When AsPS2Zr2 (space group Imm2, orthorhombic) is calculated with r2SCAN, the permittivity at 633 nm (ε1) is 19 and the permittivity at 633 nm (ε2) is 8.3. We ran r²SCAN shifted to the HSE06 gap on NaCaCrH6 (space group F-43m) and found that its refractive index at long wavelengths is 1.84, its electronic permittivity is 3.38, its refractive index at 589 nm is 1.88, its Abbe number is 28, its onset of direct absorption at 1 per μm is 5.02 eV and its calculated onset above band gap is 0.36 eV. We ran r2SCAN on BaHfIr (space group P4/nmm) and found that its states at the Fermi level is 0.76 per eV per atom. When AuLaY (space group P4/nmm, tetragonal) is calculated with r2SCAN, the resistivity times mean free path along worst axis is 18.3 ×10⁻¹⁶ Ω m². When BiCsGeTe3 (space group P21/m, monoclinic) is calculated with r²SCAN+rVV10, the electrons per atom (filled shells, Cs 5p) is 6.0, the band centre from the valence band top (filled shells, Cs 5p) is -8.87 eV, the electrons per atom (filled shells, Bi 6s) is 2.0, the band centre from the valence band top (filled shells, Bi 6s) is -10.48 eV, the electrons per atom (filled shells, Bi 6p) is 2.5 and the electrons per atom (filled shells, Ge 4s) is 1.7. When SmFe3(BO3)4 (space group R32) is calculated with HSE06 (remark: 4f levels left out), the calculated band gap is 3.75 eV. We ran r2SCAN on Y3IrB7 (space group Cmcm) and found that its mean interband ε2 from 800 to 2500 nm is 22. When K3Sc3TcO8 (space group R-3m) is calculated with r2SCAN, the nearest neighbours (Tc–O) is 2.05 Å, the nearest neighbours (Sc–O) is 2.12 Å and the nearest neighbours (K–O) is 2.71 Å. When B4TaZr (space group P6/mmm, hexagonal) is calculated with r2SCAN, the absorption of a small sphere in water (400 to 700 nm) is 19 μm²/μm³ and the absorption of a small sphere in water (700 to 1350 nm) is 4.5 μm²/μm³. We ran r²SCAN+U on CuO8P2Te (space group P21/m, monoclinic) and found that its electrons per atom (filled shells, Te 5p) is 1.8, its band centre from the valence band top (filled shells, Te 5p) is -5.49 eV, its electrons per atom (filled shells, O 2p) is 5.0 and its band centre from the valence band top (filled shells, O 2p) is -3.11 eV. We ran r2SCAN on Cu5SnO4(BO3)2 (space group P21/c) and found that its volume is 10.4 Å³ per atom. We ran r2SCAN on PdCu4Au (space group F-43m) and found that its reflectance (450 nm) is 61 %, its reflectance (550 nm) is 67 %, its reflectance (633 nm) is 62 % and its reflectance (650 nm) is 61 %. When MnC6N2H4Br2 (space group P21, monoclinic) is calculated with r²SCAN+rVV10, the net magnetic moment is 0.00 μB per atom. When Ca2Pt (space group P-62m, hexagonal) is calculated with r2SCAN, the volume is 25.7 Å³ per atom. We ran r²SCAN+rVV10 shifted to the HSE06 gap on KLiTe3Zr (space group P21/m, monoclinic) and found that its calculated onset above band gap is 0.18 eV, its onset of direct absorption at 10 per μm is 1.34 eV, its direct absorption at 589 nm is 15 per μm and its efficiency of an ideal solar cell 0.5 μm thick by direct absorption is 26.5 %. When CaMgY2 (space group P4/mmm, tetragonal) is calculated with r2SCAN, the formation energy is 0.02 eV per atom. When Cu3Ni2Pt (space group R-3m, rhombohedral) is calculated with r²SCAN+SOC, the magnetic anisotropy constant is 0.79 MJ/m³, the magnetic anisotropy energy is 0.18 meV per magnetic atom, the magnetic anisotropy field is 9.1 T, the magnetic hardness parameter is 4.57, the bound on the energy product is 9 kJ/m³ and the spin magnetisation is 0.22 T. We ran r2SCAN on double perovskite CeIrO6Sr2 and found that its interband ε2 (0.5 eV) is 21, its interband ε2 (0.75 eV) is 2.1, its interband ε2 (1 eV) is 0.24, its interband ε2 (1.25 eV) is 1.1, its interband ε2 (1.5 eV) is 3.3 and its interband ε2 (2 eV) is 3.8. When CsH2KPd (space group I4mm, tetragonal) is calculated with r2SCAN, the mean Bader basin volume (Cs) is 38.9 Å³, the mean Bader basin volume (K) is 24.1 Å³, the mean Bader basin volume (Pd) is 32.1 Å³ and the mean Bader basin volume (H) is 13.5 Å³. When AgPdTe2 (space group Pmma, orthorhombic) is calculated with r2SCAN, the electrons per atom (filled shells, Ag 4d) is 9.8, the band centre from the Fermi level (filled shells, Ag 4d) is -4.68 eV, the electrons per atom (filled shells, Pd 4d) is 9.2, the band centre from the Fermi level (filled shells, Pd 4d) is -3.36 eV, the electrons per atom (filled shells, Te 5s) is 1.9 and the band centre from the Fermi level (filled shells, Te 5s) is -11.73 eV. When CaMn2O6Zr (space group R3, rhombohedral) is calculated with HSE06, the calculated band gap is 1.43 eV. When AgAuIn2Pd2Zr2 (space group P-4m2, tetragonal) is calculated with r2SCAN, the nearest neighbours (Zr–Au) is 2.86 Å, the nearest neighbours (Zr–Pd) is 2.86 Å, the nearest neighbours (Ag–In) is 2.87 Å and the nearest neighbours (Pd–In) is 2.87 Å. When Cl3SbSr3 (space group Pm-3m, cubic) is calculated with r²SCAN+rVV10, the nearest neighbours (Sr–Cl) is 3.12 Å and the nearest neighbours (Sr–Sb) is 3.12 Å. When AuTi3Zn2 (space group P4/mmm, tetragonal) is calculated with r2SCAN, the interband ε2 (0.5 eV) is 54, the interband ε2 (0.75 eV) is 35, the interband ε2 (1 eV) is 26, the interband ε2 (1.25 eV) is 20, the interband ε2 (1.5 eV) is 21 and the interband ε2 (2 eV) is 16. When GeNb2Ti (space group Cmcm, orthorhombic) is calculated with r2SCAN, the resistivity times mean free path along worst axis is 25.6 ×10⁻¹⁶ Ω m². We ran r2SCAN on In3La4Sn (space group Pmm2, orthorhombic) and found that its electrons per atom (filled shells, In 5p) is 2.2, its band centre from the Fermi level (filled shells, In 5p) is -1.35 eV, its electrons per atom (filled shells, Sn 5s) is 1.3, its band centre from the Fermi level (filled shells, Sn 5s) is -7.21 eV, its electrons per atom (filled shells, Sn 5p) is 2.9 and its band centre from the Fermi level (filled shells, Sn 5p) is -1.88 eV. When AgAuBaTe2 (space group Cmme, orthorhombic) is calculated with r²SCAN+rVV10, the electron density of states mass is 0.90 m_e, the effective density of conduction states at 300 K is 2.1e+19 per cm³, the distance to the next conduction band is 0.17 eV, the hole mass is 0.35 m_e, the hole density of states mass is 0.42 m_e and the effective density of valence states at 300 K is 6.9e+18 per cm³. We ran r2SCAN on La2Pd3Sb (space group P63/mmc, hexagonal) and found that its quadrupole coupling size (Sb) is 65.6 MHz and its highest NQR line (Sb) is 19.7 MHz. When Al2Pd5Pt5 (space group C2/m, monoclinic) is calculated with r2SCAN, the elastic constant (C46) is -0.2 GPa. When Co2H12Yb3 (space group P-3m1, trigonal) is calculated with r2SCAN, the formation energy is -0.51 eV per atom. When AuNbRb2S4 (space group Fddd, orthorhombic) is calculated with r²SCAN+rVV10 shifted to the HSE06 gap, the calculated onset above band gap is 0.22 eV, the onset of direct absorption at 10 per μm is 3.07 eV, the direct absorption at 589 nm is 0.00 per μm and the efficiency of an ideal solar cell 0.5 μm thick by direct absorption is 10.0 %. We ran r²SCAN+U on CrO5V (space group Pnma, orthorhombic) and found that its largest spin moment within a sphere is 0.65 μB and its best other order less best altermagnet is -7.7 meV per magnetic atom.